Calculated properties

| Compound | Symmetry | Theory | Result |
|---|---|---|---|
| Ca2AuGe | P21/m | DFT (r2SCAN) | absorption cross section per particle volume (C_abs/V) for a small sphere immersed in water, 400 to 700 nm 25 μm²/μm³; absorption cross section per particle volume (C_abs/V) for a small sphere immersed in water, 700 to 1350 nm 4.9 μm²/μm³ |
| Rb2CrBr6 | Fm-3m | r²SCAN+U+rVV10 | mean Bader basin volume V_Bader of Rb 27.2 Å3; mean Bader basin volume V_Bader of Cr 9.9 Å3; mean Bader basin volume V_Bader of Br 34.7 Å3 |
| MoNi6Zn | Pmm2 | DFT (r2SCAN) | bare plasma frequency ωpl 2.66 eV; root-mean-square Fermi velocity 2.02 ×10⁵ m/s; product of electrical resistivity ρ and carrier mean free path λ 15.6 ×10⁻¹⁶ Ω m²; lowest Drude plasma frequency 2.36 eV; largest intraband plasma frequency 3.00 eV; electrical resistivity times electron mean free path (ρ·λ) for transport along the best axis 14.1 ×10⁻¹⁶ Ω m² |
| ordered LaMg0.5Zn1.5 | P-3m1 | DFT (r2SCAN) | bare plasma frequency ωpl 2.58 eV; root-mean-square Fermi velocity 3.14 ×10⁵ m/s; product of electrical resistivity ρ and carrier mean free path λ 25.1 ×10⁻¹⁶ Ω m²; lowest Drude plasma frequency 2.42 eV; largest intraband plasma frequency 2.88 eV; electrical resistivity times electron mean free path (ρ·λ) for transport along the best axis 21.5 ×10⁻¹⁶ Ω m² |